Calculated properties

- NbNiPt (No. 15): HSE volume 14.3 Å³ per atom
- SnSi7 (R3), +4.5% biaxial strain in the (0001) plane: GGA-PBEsol energy relative to the unstrained cell 33.24 meV/atom, mean in-plane stress, positive in tension 5.682 GPa